Simulation summary

| Compound | Space group | Theory | Result |
|---|---|---|---|
| cubic Cs3FTe | Pm-3m | r2SCAN+rVV10 | per-atom electron population of the occupied F(2p) states 5.9; band center ε_2p − E_VBM of occupied F states -4.05 eV |
| hexagonal Sc11Y | P6/mmm | r2SCAN | per-atom electron population of the occupied Y(4d) states 2.1; band center ε_4d − EF of occupied Y states -1.05 eV; per-atom electron population of the occupied Sc(3d) states 1.8; band center ε_3d − EF of occupied Sc states -0.85 eV |
| hexagonal InLa5Sn3 | P63/mcm | r2SCAN | per-atom electron population of the occupied La(5d) states 2.1; band center ε_5d − EF of occupied La states -1.52 eV; per-atom electron population of the occupied La(4f) states 0.1; band center ε_4f − EF of occupied La states -0.97 eV; per-atom electron population of the occupied In(5s) states 1.2; band center ε_5s − EF of occupied In states -5.25 eV |
| triclinic C28H26N4NiO10 | P-1 | r2SCAN+rVV10 | per-atom electron population of the occupied N(2p) states 3.7; band center ε_2p − E_VBM of occupied N states -5.43 eV; per-atom electron population of the occupied H(1s) states 0.6; band center ε_1s − E_VBM of occupied H states -6.83 eV; per-atom electron population of the occupied Ni(3d) states 8.3; band center ε_3d − E_VBM of occupied Ni states -1.48 eV |
| triclinic C14H14O3P2S | P-1 | r2SCAN+rVV10 | per-atom electron population of the occupied C(2p) states 3.0; band center ε_2p − E_VBM of occupied C states -4.63 eV; per-atom electron population of the occupied H(1s) states 0.7; band center ε_1s − E_VBM of occupied H states -5.69 eV; per-atom electron population of the occupied P(3p) states 1.6; band center ε_3p − E_VBM of occupied P states -6.24 eV |
| orthorhombic S3Ta2Te | Imm2 | r2SCAN+rVV10 | per-atom electron population of the occupied Ta(5d) states 3.9; per-atom electron population of the occupied Te(5s) states 1.8; band center ε_5s − EF of occupied Te states -11.06 eV; per-atom electron population of the occupied Te(5p) states 4.0; band center ε_5p − EF of occupied Te states -2.76 eV; per-atom electron population of the occupied S(3p) states 4.4 |
| PtAuInTe3 | Cmcm | r2SCAN+rVV10 | per-atom electron population of the occupied In(5p) states 1.7; per-atom electron population of the occupied Te(5s) states 1.8; band center ε_5s − EF of occupied Te states -11.70 eV; per-atom electron population of the occupied Te(5p) states 4.2; band center ε_5p − EF of occupied Te states -3.51 eV |
| cubic GaPdPtTi | F-43m | r2SCAN | per-atom electron population of the occupied Ti(3d) states 2.7; band center ε_3d − EF of occupied Ti states -2.74 eV; per-atom electron population of the occupied Pd(4d) states 9.3; band center ε_4d − EF of occupied Pd states -3.74 eV; per-atom electron population of the occupied Pt(5d) states 8.9; band center ε_5d − EF of occupied Pt states -4.18 eV |
| hexagonal BaGa6Ir4 | P-6m2 | r2SCAN | per-atom electron population of the occupied Ba(5p) states 5.9; band center ε_5p − EF of occupied Ba states -12.72 eV; per-atom electron population of the occupied Ir(5d) states 8.1; band center ε_5d − EF of occupied Ir states -2.54 eV; per-atom electron population of the occupied Ga(4s) states 1.2; band center ε_4s − EF of occupied Ga states -6.58 eV |
| orthorhombic O4PbSiTl2 | Pmn21 | r2SCAN+rVV10 | per-atom electron population of the occupied Pb(6p) states 1.1; band center ε_6p − E_VBM of occupied Pb states -3.68 eV; per-atom electron population of the occupied Si(3p) states 0.9; band center ε_3p − E_VBM of occupied Si states -4.39 eV; per-atom electron population of the occupied O(2p) states 5.0; band center ε_2p − E_VBM of occupied O states -3.03 eV |
| monoclinic BrHK | C2/m | r2SCAN+rVV10 | per-atom electron population of the occupied K(3p) states 6.0; band center ε_3p − E_VBM of occupied K states -11.60 eV; per-atom electron population of the occupied H(1s) states 1.0; band center ε_1s − E_VBM of occupied H states -4.78 eV; per-atom electron population of the occupied Br(4p) states 5.8; band center ε_4p − E_VBM of occupied Br states -0.45 eV |
| tetragonal CoF3Li2O | P41 | r2SCAN+U | per-atom electron population of the occupied Co(3d) states 6.8; band center ε_3d − E_VBM of occupied Co states -4.47 eV; per-atom electron population of the occupied O(2p) states 5.1; band center ε_2p − E_VBM of occupied O states -2.17 eV; per-atom electron population of the occupied F(2p) states 5.8; band center ε_2p − E_VBM of occupied F states -3.55 eV |